GaBP₂ [P6̄m2]
functional: rVV10
bulk modulus: 50 GPa

NaLiTa₂O₆ [Cmmm]
functional: SevenNet-l3i5 (machine-learned potential)
bulk modulus: 138 GPa

rocksalt lanthanum monosulphide [Fm3̄m]
functional: PBEsol
bulk modulus: 90 GPa
measured: bulk modulus 83 GPa (fcc)

Nb₅P₆ [P6₃/mcm]
functional: PET-OMat-S (machine-learned potential)
bulk modulus: 116 GPa

zirconium(III) nitride [Fm3̄m], on the lattice of TiN
functional: PBE
bulk modulus: 619 GPa
measured: unstrained ZrN (cubic rocksalt, Fm-3m): bulk modulus 249 GPa

NbTaC₂ [P4/mmm]
functional: PET-OMAD-S (machine-learned potential)
bulk modulus: 290 GPa

HfCrN₂ [P6̄m2]
functional: PET-OMat-S (machine-learned potential)
bulk modulus: 287 GPa

InGa₂AlS₆ [R3]
functional: MACE-MPA-0 (machine-learned potential)
bulk modulus: 79 GPa

MnCoNiPb [F4̄3m]
functional: SevenNet-l3i5 (machine-learned potential)
bulk modulus: 126 GPa

B2 ZrRu [Pm-3m]
functional: PBE
bulk modulus: 183 GPa

W₃MoGeSi₇ [Cm]
functional: SevenNet-l3i5 (machine-learned potential)
bulk modulus: 213 GPa

rock-salt CdS [Fm-3m]
functional: PBE
bulk modulus: 73 GPa
measured: CdS (wurtzite, P63mc): bulk modulus 62.7 GPa

zinc germanium dinitride [R3̄m]
functional: PBE+D3(BJ)
bulk modulus: 204 GPa

Ti₃AuC [Pm3̄m]
functional: MACE-MPA-0 (machine-learned potential)
bulk modulus: 177 GPa

NiRu2 [Immm]
functional: PET-OMat-S (machine-learned potential)
bulk modulus: 251 GPa

InGaO₃ [R3c]
functional: PET-OMAD-S (machine-learned potential)
bulk modulus: 171 GPa